Calculated properties

HSE06 hybrid DFT predicts that Cu3InSn3Bi (Pmm2) (at 4.5 GPa) has an electronic density of states near the Fermi level (within about 0.2 eV) of 0.256 states/eV per atom.
r2SCAN meta-GGA predicts that LaTeSe2O (P4/nmm) (+0.75% (001) biaxial strain) has an electronic density of states near the Fermi level (within about 0.2 eV) of 0.156 states/eV per atom, a strain energy of 1.330 meV per atom and a direction-averaged in-plane stress σip (positive for tension) of 1.271 GPa.